## isolated slab with 5 metal-atom layers built from bulk P42/nmc Hf0.5Zr0.5O2 in the (101) orientation, Miller indices referred to a 3.6 × 3.6 × 5.2 Å cell, alternating Hf and Zr planes, under -1.5% biaxial strain, clean surfaces
r²SCAN+rVV10 results
remark: not checked against measurements
d_1,2 (cation layers numbered from the P+ surface): 2.934 angstrom
d_2,3 (cation layers numbered from the P+ surface): 2.990 angstrom
d_3,4 (cation layers numbered from the P+ surface): 2.989 angstrom
d_4,5 (cation layers numbered from the P+ surface): 2.939 angstrom

## a free-standing (-101) film of 8 cation layers cut from monoclinic (P21/c) HfO2, at +3% biaxial strain, bare
r²SCAN+rVV10 results
remark: not checked against measurements
mean interplanar spacing of cation planes 1 and 2 over both film surfaces, indexed from each surface inwards: 1.652 angstrom
mean interplanar spacing of cation planes 2 and 3 over both film surfaces, indexed from each surface inwards: 1.801 angstrom
mean interplanar spacing of cation planes 3 and 4 over both film surfaces, indexed from each surface inwards: 1.933 angstrom
mean interplanar spacing of cation planes 4 and 5 over both film surfaces, indexed from each surface inwards: 1.816 angstrom

## unsupported 5-cation-layer (111) slab cleaved from ferroelectric o-ZrO2 (Pca21), 1 N on O sites at the positive face and as many added H⁺ at the negative face per 46 Å² cell, polar c axis
r²SCAN+rVV10 results
remark: not checked against measurements
d_1,2 (cation layers numbered from the P+ surface): 2.933 angstrom
d_2,3 (cation layers numbered from the P+ surface): 2.969 angstrom
d_3,4 (cation layers numbered from the P+ surface): 2.971 angstrom
d_4,5 (cation layers numbered from the P+ surface): 2.954 angstrom